Simulation summary

When Ni₄Zr₃Ge₄ [Immm] is calculated with r2SCAN, the nearest neighbours (Ni–Ge) is 2.39 Å, the nearest neighbours (Zr–Ge) is 2.76 Å and the nearest neighbours (Zr–Ni) is 2.83 Å. When AuAgCa₂ [P2₁/m] is calculated with r2SCAN, the nearest neighbours (Ag–Au) is 2.87 Å and the nearest neighbours (Ca–Au) is 3.12 Å. We ran r2SCAN on Pt₁₅MnMg₄ [P4/mmm] and found that its nearest neighbours (Mn–Pt) is 2.76 Å, its nearest neighbours (Pt–Pt) is 2.76 Å and its nearest neighbours (Mg–Pt) is 2.77 Å. When K3TeO3F3 [R3] is calculated with r2SCAN, the nearest neighbours (Te–O) is 1.83 Å, the nearest neighbours (Te–F) is 2.02 Å, the nearest neighbours (K–O) is 2.59 Å and the nearest neighbours (K–F) is 2.62 Å. When Cu₃Pd₄Ta [I4/mmm] is calculated with r2SCAN, the nearest neighbours (Pd–Cu) is 2.63 Å and the nearest neighbours (Ta–Pd) is 2.67 Å. We ran r2SCAN on Sn₇In₂ [P-31m] and found that its nearest neighbours (Sn–Sn) is 3.34 Å, its nearest neighbours (In–In) is 3.36 Å and its nearest neighbours (In–Sn) is 3.36 Å. We ran r2SCAN+rVV10 on C18H22N2O4 [P-1] and found that its nearest neighbours (H–O) is 1.06 Å, its nearest neighbours (C–H) is 1.08 Å, its nearest neighbours (C–O) is 1.22 Å, its nearest neighbours (C–N) is 1.33 Å and its nearest neighbours (C–C) is 1.38 Å. When Np₃CeNa₄S₈ [R-3m] is calculated with r2SCAN, the nearest neighbours (Np–S) is 2.83 Å, the nearest neighbours (Ce–S) is 2.85 Å and the nearest neighbours (Na–S) is 2.94 Å. We ran r2SCAN on IrU [Cmcm] and found that its nearest neighbours (U–Ir) is 2.82 Å. When C₁₂H₁₂Cl₂N₂O₃ [P-1] is calculated with r2SCAN+rVV10, the nearest neighbours (H–N) is 1.03 Å, the nearest neighbours (C–H) is 1.08 Å, the nearest neighbours (C–O) is 1.22 Å, the nearest neighbours (N–N) is 1.29 Å, the nearest neighbours (C–N) is 1.32 Å and the nearest neighbours (C–C) is 1.38 Å. When C20H10F2N2O2 [P-1] is calculated with r2SCAN+rVV10, the nearest neighbours (C–H) is 1.08 Å, the nearest neighbours (C–N) is 1.16 Å, the nearest neighbours (C–F) is 1.34 Å, the nearest neighbours (C–O) is 1.36 Å and the nearest neighbours (C–C) is 1.37 Å. When MnPd4Sb [C2/m] is calculated with r2SCAN, the nearest neighbours (Mn–Pd) is 2.75 Å, the nearest neighbours (Pd–Pd) is 2.77 Å and the nearest neighbours (Pd–Sb) is 2.79 Å. When MgNi3As2 [C2/m] is calculated with r2SCAN, the nearest neighbours (Ni–As) is 2.25 Å, the nearest neighbours (Mg–Ni) is 2.78 Å and the nearest neighbours (Mg–As) is 2.79 Å. We ran r2SCAN on ReNaKH₉ [Pnma] and found that its nearest neighbours (Re–H) is 1.66 Å, its nearest neighbours (Na–H) is 2.39 Å and its nearest neighbours (K–H) is 2.75 Å. When CoSb₃P₆O₂₄ [P1] is calculated with r2SCAN+U, the nearest neighbours (P–O) is 1.48 Å, the nearest neighbours (Co–O) is 1.91 Å and the nearest neighbours (Sb–O) is 1.95 Å. We ran r2SCAN on EuRuGa [P4/nmm] and found that its nearest neighbours (Ru–Ga) is 2.50 Å and its nearest neighbours (Eu–Ru) is 3.03 Å. When Pd₂Ni₂TiHf₂As₄ [Pm] is calculated with r2SCAN, the nearest neighbours (Ni–As) is 2.40 Å, the nearest neighbours (Pd–As) is 2.44 Å, the nearest neighbours (Ti–As) is 2.51 Å and the nearest neighbours (Hf–As) is 2.68 Å. We ran r2SCAN on In₄AuPd₂Rh [R-3m] and found that its nearest neighbours (Pd–In) is 2.77 Å, its nearest neighbours (Rh–In) is 2.79 Å and its nearest neighbours (Au–In) is 2.87 Å. We ran r2SCAN on Ti₂Ce₃N₆ [I4/mmm] and found that its nearest neighbours (Ti–N) is 1.91 Å and its nearest neighbours (Ce–N) is 2.37 Å. We ran r2SCAN+rVV10 on FeLa₆As₂ [P-62m] and found that its nearest neighbours (La–Fe) is 2.91 Å and its nearest neighbours (La–As) is 3.16 Å. When ZnRu₂V [Cmcm] is calculated with r2SCAN, the nearest neighbours (V–Ru) is 2.55 Å and the nearest neighbours (Ru–Zn) is 2.58 Å. When MgCuO₂ [P2₁/m] is calculated with r2SCAN, the nearest neighbours (Cu–O) is 1.95 Å and the nearest neighbours (Mg–O) is 2.03 Å. We ran r2SCAN on NaRbTeO₄ [P6₃] and found that its nearest neighbours (Te–O) is 1.81 Å, its nearest neighbours (Na–O) is 2.17 Å and its nearest neighbours (Rb–O) is 2.98 Å. We ran r2SCAN on Zn₂Ag₄Mg₃ [C2/m] and found that its nearest neighbours (Mg–Ag) is 2.73 Å and its nearest neighbours (Ag–Zn) is 2.76 Å.